DFT results

Q: What does HSE06 + SOC give for p-type conduction in LiBH$_{4}$ (lithium borohydride) (space group Pnma, No. 62)?
A: The highest power factor over relaxation time (300 K) is 21 ×10¹⁰ W/(m K² s), the highest power factor over relaxation time (600 K) is 44 ×10¹⁰ W/(m K² s) and the highest power factor over relaxation time (900 K) is 54 ×10¹⁰ W/(m K² s).

Task: estimate the r2SCAN + SOC result for p-type conduction in Tl$_{3}$TaSe$_{4}$ (thallium tantalum selenide) (space group I$\bar{4}$3m, No. 217).
Answer: highest power factor over relaxation time (300 K) 30 ×10¹⁰ W/(m K² s), highest power factor over relaxation time (600 K) 51 ×10¹⁰ W/(m K² s) and highest power factor over relaxation time (900 K) 63 ×10¹⁰ W/(m K² s)

Task: estimate the HSE06 + SOC result for holes in Au3ScO6 (space group P-1).
Answer: highest power factor over relaxation time (300 K) 9.4 ×10¹⁰ W/(m K² s), highest power factor over relaxation time (600 K) 25 ×10¹⁰ W/(m K² s) and highest power factor over relaxation time (900 K) 33 ×10¹⁰ W/(m K² s)

Task: estimate the HSE06 + SOC result for holes in chalcopyrite Ga2AsP (space group I-42d).
Answer: highest power factor over relaxation time (with a coefficient of at least 100 microvolt per K, 300 K) 8.3 ×10¹⁰ W/(m K² s) and highest power factor over relaxation time (with a coefficient of at least 100 microvolt per K, 600 K) 34 ×10¹⁰ W/(m K² s)